DFT results

crystal	symmetry	functional	result
Hg3I	I4/mmm	r2SCAN+rVV10, for the best-conducting or the mean polarisation	photon energy at which transitions between bands give an ε2 of 1 for the best-conducting or the mean polarisation 0.41 eV
Ag2Sr3O4Cl2	I4/mmm	r2SCAN, for the best-conducting or the mean polarisation	photon energy at which transitions between bands give an ε2 of 1 for the best-conducting or the mean polarisation 1.64 eV; energy of the lowest plasmon for the best-conducting or the mean polarisation 1.80 eV
RuBr<sub>2</sub>F	#71	r2SCAN+rVV10, for the best-conducting or the mean polarisation	photon energy at which transitions between bands give an ε2 of 1 for the best-conducting or the mean polarisation 2.27 eV; energy of the lowest plasmon for the best-conducting or the mean polarisation 1.22 eV
Ga<sub>3</sub>HfN<sub>4</sub> (gallium hafnium nitride)	#156	r2SCAN, for the best-conducting or the mean polarisation	photon energy at which transitions between bands give an ε2 of 1 for the best-conducting or the mean polarisation 0.52 eV
CaAlGe (calcium aluminum germanide)	#187	r2SCAN, for the best-conducting or the mean polarisation	photon energy at which transitions between bands give an ε2 of 1 for the best-conducting or the mean polarisation 0.94 eV; energy of the lowest plasmon for the best-conducting or the mean polarisation 0.96 eV
Ta<sub>2</sub>Si<sub>2</sub>N<sub>5</sub>	#187	r2SCAN+rVV10, for the best-conducting or the mean polarisation	photon energy at which transitions between bands give an ε2 of 1 for the best-conducting or the mean polarisation 2.07 eV; energy of the lowest plasmon for the best-conducting or the mean polarisation 0.91 eV
NaBe<sub>2</sub>As<sub>2</sub> (sodium beryllium arsenide)	#164	r2SCAN+rVV10, for the best-conducting or the mean polarisation	photon energy at which transitions between bands give an ε2 of 1 for the best-conducting or the mean polarisation 0.56 eV; energy of the lowest plasmon for the best-conducting or the mean polarisation 2.70 eV
BaAuO<sub>2</sub> (barium gold oxide)	#123	r2SCAN+rVV10, for the best-conducting or the mean polarisation	photon energy at which transitions between bands give an ε2 of 1 for the best-conducting or the mean polarisation 2.22 eV; energy of the lowest plasmon for the best-conducting or the mean polarisation 2.13 eV